compound & symmetry & case & method & remark & electron affinity χ [eV] \\
\hline
scandium oxychloride & - & point defect I$_\text{Cl}$ in a sheet, 1 out of 8 & hybrid DFT (HSE06) & doubtful & 3.2 \\
BaYNO & Pca21 & (100) surface, 7.1 Å film & mBEEF & - & 1.5 \\
TlKCl$_{2}$(11-20) slab & #160 & 8.7 Å slab & hybrid DFT (HSE06) & - & 1.4 \\
CsRbSb2S4 & C2 & (100) surface, 11.8 Å film & DFT-PBEsol & - & 2.9 \\
Sn$_{5}$CdSe$_{6}$(010) slab & #12 & 18.8 Å slab & TM & - & 4.3 \\
PdTl2F6 & Fm-3m & (110) surface, 12.1 Å film & optPBE-vdW & - & 5.4 \\
SrCuNiF6 & C2 & (100) surface, 10.8 Å film & DFT-PBEsol & - & 5.9 \\
Mg$_{3}$SSe$_{2}$(010) slab & #9 & 18.6 Å slab & DFT (LDA) & - & 3.8 \\
Zn$_{3}$CdS$_{4}$(11-20) slab & #160 & 7.7 Å slab & hybrid DFT (HSE06) & - & 3.5 \\
SiC & - & sheet & WC & - & 2.5 \\
MnBr2 & P63mc & sheet, 3 layers & rev-vdW-DF2 & - & 4.8 \\
SrLaAgSe3 & P21/m & (100) surface, 22.9 Å film & HISS+SOC & - & 3.8 \\
BaSnNb2O8 & C2/m & (100) surface, 9.0 Å film & DFT (LDA) & - & 4.5 \\
CaBaSi(010) slab & #62 & 10.0 Å slab & rMS-RPBEl & - & 1.9 \\
TlCuTiTe3 & P21/m & (010) surface, 3.9 Å film & DFT (r2SCAN) & - & 4.4 \\
Mg2Si & Fm-3m & (311) surface, 22.9 Å film & DFT (r2SCAN) & - & 3.6 \\
TlBr & Cmcm & sheet, 4 layers & DFT (LDA) & - & 3.4 \\
CaK$_{2}$Br$_{4}$ & - & (100)-oriented slab, thickness ≈ 12 Å, indices referred to the ordered cell & rev-vdW-DF2 & - & 2.2 \\
ZnSb$_{2}$(001) slab & #96 & 10.5 Å slab & DFT (r2SCAN) & - & 3.6 \\
Cd$_{4}$S$_{3}$Se(110) slab & #31 & 10.9 Å slab & WC & - & 4.4 \\
In$_{2}$AgTe$_{3}$I(010) slab & #8 & 4.4 Å slab & hybrid DFT (HSE06) & - & 3.4 \\
LaBrI2 & P21/m & (001) surface, 15.0 Å film & HSEsol+SOC & - & 3.5 \\
TiHf$_{2}$SiC$_{4}$(11-20) slab & #156 & 6.8 Å slab & r²SCAN+D3(BJ)+SOC & - & 2.7 \\
GaSe & - & S substituting for Se in a sheet, 1 in 18 & PBE0@PBE & - & 3.0 \\
RaBe2P2 & I4/mmm & (100) surface, 7.5 Å film & DFT (r2SCAN) & - & 3.6 \\
Sn$_{2}$MgO$_{3}$ & #25 & 2D sheet, 2-layer-thick film & r²SCAN+D3(BJ) & doubtful & 1.8 \\
MgLiCsS$_{2}$(100) slab & #119 & 8.3 Å slab & DFT (r2SCAN) & - & 1.7 \\
cadmium(II) iodide & - & point defect S$_\text{I}$ in a sheet, 1 out of 24 & hybrid DFT (HSE06) & - & 5.8 \\
Pd$_{3}$K$_{2}$Te$_{4}$(001) slab & #69 & 20.2 Å slab & HSEsol & - & 3.1 \\
SnGe$_{2}$Se$_{2}$Te(010) slab & #36 & 9.1 Å slab & hybrid DFT (HSE06) & - & 3.6 \\
CoTeBr & C2/m & sheet, 2 layers & N12-SX & - & 3.8 \\
matlockite-type cerium oxychloride(100) slab & - & 4.0 Å slab & MS0 & - & 3.0 \\